Computed values

Q: What does r2SCAN meta-GGA give for the (100) surface of Pt2Pd2Ni5 in C2/m (5.2 Å film)?
A: The work function is 4.7 eV.

Q: What does DFT-LDA give for the (0001) surface of Cr3N2 in R-3c (7.1 Å film)?
A: The work function is 6.0 eV.

Q: What does DFT-LDA give for NiZrSi(1 0 0) surface in #44 (3.9 Å thick film)?
A: The work function is 4.5 eV.

Task: estimate the r2SCAN meta-GGA result for InPdPtCa(1 1 0) surface in #216 (4.7 Å thick film).
Answer: work function 3.0 eV

Task: estimate the rev-vdW-DF2 result for NbTa11(0 1 0) surface in #65 (7.0 Å thick film).
Answer: work function 5.1 eV

Q: What does N12 give for Al3IrHf2(10-10) surface in #194 (4.5 Å thick film)?
A: The work function is 3.5 eV.

Task: estimate the DFT-LDA result for the (001) surface of Ca2Ni in Cmcm (4.0 Å film).
Answer: work function 2.4 eV

Q: What does HISS give for Ru4MoHf5(1 1 0) surface in #123 (9.1 Å thick film)?
A: The work function is 4.5 eV.